Computed values

| Formula | Space group | Method | Bulk modulus K [GPa] |
|---|---|---|---|
| U3InO10 | P-1 | r²SCAN+U | 126 |